NbCoGe (Pnma, No. 62), neutral Nb vacancy, Nb-rich chemical potentials by DFT (PBEsol) → formation enthalpy 3.00 eV
Hg₂Cd₃SeS₄ (Cm, No. 8), neutral Cd vacancy, Cd-rich chemical potentials by r2SCAN+rVV10 → formation enthalpy 3.28 eV
Nb₃C₂ (Fddd, No. 70), neutral C vacancy, C-rich chemical potentials by r2SCAN meta-GGA → formation enthalpy 2.07 eV
Ir3Zn5 (Cmmm), neutral Ir vacancy, Ir-rich by r2SCAN meta-GGA → formation enthalpy 0.44 eV